First-principles data

HSE06 gives the ordered Ga₀.₄Al₀.₆P(100) surface (C2) (d_slab = 12.9 Å) a mean distance to the nearest neighbour of 2.336 Å, a distance between the film's outermost nuclei of 12.20 Å and a shortest distance between two atoms of 2.293 Å.

HSE12s+SOC gives the TaHfB₄(112̄0) surface (P6/mmm) (d_slab = 7.8 Å) a density of states within about 0.2 eV of the Fermi level of 0.172 states/eV per atom.

PBEsol predicts that a Bi dopant on a Sc site in ScTe (P6₃/mmc) (1/16 substitution) has a density of states within about 0.4 eV of the Fermi level of 0.659 states/eV per atom.

LDA gives HfRe2S3Se2Te (Cm) (remark: doubtful: it includes the strain energy of another functional's geometry) a formation energy of -0.74 eV/atom.

r²SCAN predicts that a Fe dopant on a Nb site in AlB2-type NbB₂ (1/8 substitution) has a density of states within about 0.4 eV of the Fermi level of 0.326 states/eV per atom, a spin polarisation near the Fermi level of -7.92 %, a net spin moment of the cell of 3.33 μB and a largest spin moment on one atom of 3.066 μB.

PBEsol gives Ga₃AgAu₄Ca₂ (P4̄m2) a formation energy of -0.51 eV/atom.

WC gives ordered HgS₀.₂₅Te₀.₇₅ (R3m) a calculated gap between filled and empty levels of 0.000 eV.

DD-RSH-CAM predicts that a Mg dopant on an Ag site in MnAg₂F₅ (C2/c) (1/8 substitution) has a calculated widest gap near the Fermi level of 5.884 eV, a calculated gap between filled and empty levels of 5.884 eV, a net spin moment of the cell of 1 μB and a largest spin moment on one atom of 4.524 μB.

PBEsol gives an Al dopant on a B site (3-fold site) in NiYB₄ (I4/mmm) (1/16 substitution) a substitution energy of 2.62 eV.

HSE06 gives the (100) surface of WVO4 (Pmn21) (5.6 Å film) a calculated band gap of 1.43 eV.

r²SCAN gives the Au₂ThSi₂(100) surface (I4/mmm) (d_slab = 8.6 Å) a surface energy of 1.23 J/m2.

PBEsol predicts that the (110) surface of TiV2Ru (F-43m) (10.6 Å film) has a surface energy of 2.70 J/m2.